DFT results

regular bond between Si and O near the interface of nitrided SiO₂/Si(001), 0.9 Å into the amorphous SiO2 from interface 1, total charge 0, reaction: among the atoms of Si-O + H2O, a step that breaks O-H and forms Si-O and O-H / HSE06 + transition-state theory with a kT/h prefactor (remark: one path at one site in one model; a more direct path may be much lower; a higher saddle may be missing; the reactants have a lower arrangement; not checked against measurements) / log10 of the zero-point-corrected forward rate per second (at 125 °C) -13.9 / log10 of the zero-point-corrected forward rate per second (at 400 °C) -2.7
a Ga dangling bond (backed by three As) near the interface of Al2O3 on In0.5Ga0.5As(110), 1.2 Å into the In0.5Ga0.5As from interface 1, the upper (110) face of In0.5Ga0.5As against Al2O3, total charge 0, reaction: Ga• + H2 → Ga-H + H / r²SCAN + transition-state theory with a kT/h prefactor (remark: one path at one site in one model; the released atom ends up bonded, not free; not checked against measurements) / log10 of the zero-point-corrected forward rate per second (at 125 °C) 7.1 / log10 of the zero-point-corrected forward rate per second (at 400 °C) 9.7
a C dangling bond (backed by three Si) near the interface of SiO2 on the polar faces of 4H-SiC, 0.8 Å into the 4H-SiC from interface 2, the C face, (000-1), of 4H-SiC against SiO2, total charge 0, reaction: C-H + HCl → C-Cl + H2 / r²SCAN + transition-state theory with a kT/h prefactor (remark: one path at one site in one model; an end point may not be fully relaxed; the reactants have a lower arrangement; not checked against measurements) / log10 of the zero-point-corrected forward rate per second (at 125 °C) -59.2 / log10 of the zero-point-corrected forward rate per second (at 400 °C) -29.5
O-vacancy defect near the interface between Al₂O₃ and Ge(001), 2.5 Å into the amorphous Al2O3 from interface 1, the upper (001) face of Ge against Al2O3, total charge +1, reaction: H in the O vacancy → the vacancy + H on a nearby anion / r²SCAN + transition-state theory with a kT/h prefactor (remark: one path at one site in one model; more than one step, with one saddle converged; not checked against measurements) / log10 of the zero-point-corrected forward rate per second (at 125 °C) -20.1 / log10 of the zero-point-corrected forward rate per second (at 400 °C) -6.4 / log10 of the zero-point-corrected reverse rate per second (at 125 °C) 9.5 / log10 of the zero-point-corrected reverse rate per second (at 400 °C) 11.1
regular La-O bond near the a-La₂O₃/a-SiO₂ interface, 0.1 Å into the amorphous SiO2 from interface 1, total charge 0, reaction: La-O + H2O → La-OH + H-O / RPBE + transition-state theory with a kT/h prefactor (remark: one path at one site in one model; the bonds that change differ from those named; an end point may not be fully relaxed; not checked against measurements) / log10 of the zero-point-corrected forward rate per second (at 125 °C) -19.2 / log10 of the zero-point-corrected forward rate per second (at 400 °C) -5.8
an N vacancy near the interface of Al2SiO5 on GaN(0001), 0.8 Å into the GaN from interface 2, the N face, (000-1), of GaN against Al2SiO5, total charge +2, reaction: H in the N vacancy → the vacancy + H on a nearby anion / HSE06 + transition-state theory with a kT/h prefactor (remark: one path at one site in one model; may include a change elsewhere in the stack; not checked against measurements) / log10 of the zero-point-corrected forward rate per second (at 125 °C) -13.6 / log10 of the zero-point-corrected forward rate per second (at 400 °C) -2.5 / log10 of the zero-point-corrected reverse rate per second (at 125 °C) 9.2 / log10 of the zero-point-corrected reverse rate per second (at 400 °C) 11.0
near-interfacial V_O center in the Al₂O₃ (amorphous)/β-Ga₂O₃(-201) stack, 3.1 Å into the β-Ga2O3 from interface 2, total charge +1, reaction: H in the O vacancy → the vacancy + H on a nearby anion / r²SCAN + transition-state theory with a kT/h prefactor (remark: one path at one site in one model; not checked against measurements) / log10 of the zero-point-corrected forward rate per second (at 125 °C) -14.5 / log10 of the zero-point-corrected forward rate per second (at 400 °C) -3.0 / log10 of the zero-point-corrected reverse rate per second (at 125 °C) 1.2 / log10 of the zero-point-corrected reverse rate per second (at 400 °C) 6.2
an O vacancy near the interface of HfO2/SiO2 on Si0.75Ge0.25(001) strained to Si, 2.6 Å into the amorphous SiO2 from interface 1, the upper (001) face of Si0.75Ge0.25 against SiO2, total charge 0, reaction: among the atoms of Si-Si + HF, a step that breaks F-H and forms Hf-O, O-Hf, Si-H and Si-F / HISS + transition-state theory with a kT/h prefactor (remark: one path at one site in one model; a more direct path may be much lower; the reactants have a lower arrangement; not checked against measurements) / log10 of the zero-point-corrected forward rate per second (at 125 °C) 3.9 / log10 of the zero-point-corrected forward rate per second (at 400 °C) 7.8
a regular Si-O bond near the interface of HfO2/SiO2 on Si(110), 1.0 Å into the amorphous SiO2 from interface 1, the upper (110) face of Si against SiO2, total charge 0, reaction: among the atoms of Si-O + H2, a step that breaks H-H and forms O-H and Si-H / HISS + transition-state theory with a kT/h prefactor (remark: one path at one site in one model; a more direct path may be much lower; may include a change elsewhere in the stack; the reactants have a lower arrangement; not checked against measurements) / log10 of the zero-point-corrected forward rate per second (at 125 °C) -7.9 / log10 of the zero-point-corrected forward rate per second (at 400 °C) 0.8
vacant O site near the interface of orthorhombic-phase Hf₀.₅Zr₀.₅O₂(100) on amorphous Al₂O₃, 5.9 Å into the orthorhombic Hf0.5Zr0.5O2 from interface 1, total charge +1, reaction: H in the O vacancy → the vacancy + H on a nearby anion / HSE06 + transition-state theory with a kT/h prefactor (remark: one path at one site in one model; not checked against measurements) / log10 of the zero-point-corrected forward rate per second (at 125 °C) -23.7 / log10 of the zero-point-corrected forward rate per second (at 400 °C) -8.5
ordinary bond between two Ge atoms near the GeO₂/Ge(001) boundary in model 2, 0.0 Å into the Ge from interface 1, total charge 0, reaction: Ge-Ge + H2 → Ge-H + H-Ge / r²SCAN+rVV10 + transition-state theory with a kT/h prefactor (remark: one path at one site in one model; not checked against measurements) / log10 of the zero-point-corrected forward rate per second (at 125 °C) -13.4 / log10 of the zero-point-corrected forward rate per second (at 400 °C) -2.4 / log10 of the zero-point-corrected reverse rate per second (at 125 °C) -6.2 / log10 of the zero-point-corrected reverse rate per second (at 400 °C) 1.9
•As(Ga2As) dangling bond near the Al₂O₃/GaAs(001) interface with As termination, 1.6 Å into the GaAs from interface 2, the lower As-terminated (001) face of GaAs against Al2O3, total charge +1, reaction: As-H + H in a bond of the channel → bare As + H2 / HSE06 + transition-state theory with a kT/h prefactor (remark: one path at one site in one model; a route with other bond changes is lower; the bonds that change differ from those named; an end point may not be fully relaxed; not checked against measurements) / log10 of the zero-point-corrected forward rate per second (at 125 °C) -13.0 / log10 of the zero-point-corrected forward rate per second (at 400 °C) -2.2 / log10 of the zero-point-corrected reverse rate per second (at 125 °C) 3.0 / log10 of the zero-point-corrected reverse rate per second (at 400 °C) 7.3